Within rev-vdW-DF2, the elementary step CH$_3$C(CH$_2$)CH$_2$* + O* → CH$_3$C(CH)CH$_2$* + OH* on Mo(321) (remark: not checked against measurements) is found to have a reaction energy relative to isolated adsorbed species, without coadsorbate interactions of 0.48 eV.

The etch step *RuF4 + *F → RuF5(g) (the Ru is an adatom, and takes F from the terrace) on Ru(0001) with 8.9 F/nm² on the terrace (lateral cell area of 1.01 nm²) was studied in RPBE//r2SCAN+rVV10 (remark: not checked against measurements; the open-shell product is less sure), where its reaction energy to the separated products equals 0.84 eV and its desorption energy of the volatile product equals 1.17 eV.